{"compound": "3C-carborundum", "space_group": "F-43m", "system": "Mn-for-Si substitution (Mn_Si), 3C polytype, charge +1, spin 1, about Td symmetry, nucleus: Si with 4 C at 1.88 to 1.91 Å, 3.1 Å from the atom with the most spin, mean of 12 alike", "method": "r²SCAN on HSE06 geometries", "remark": "may be spin-contaminated; the isotropic part lacks core polarization", "isotropic ²⁹Si hyperfine coupling a [MHz]": -15.0, "axial ²⁹Si hyperfine coupling b (A∥ = a + 2b) [MHz]": -1.24}
{"compound": "diamond cubic elemental silicon", "space_group": "Fd-3m", "system": "Au–Bi complex (Au_Si–Bi_Si), charge -1, spin 1/2, about C1 symmetry, nucleus: Si with 4 Si at 2.32 to 2.36 Å, 6.08 Å from the atom with the most spin", "method": "r²SCAN on HSE06 geometries", "remark": "the isotropic part lacks core polarization", "isotropic ²⁹Si hyperfine coupling a [MHz]": -24.0, "axial ²⁹Si hyperfine coupling b (A∥ = a + 2b) [MHz]": -2.98}